compound & functional & remark & Δ_dissH(298 K) [kJ/mol] \\
\hline
gas-phase reaction [RhCl(PF3)2]2 → 2 RhCl(PF3)2 & ωB97M(2)//PBE0-D3(BJ) & not checked against measurements & 269.5 \\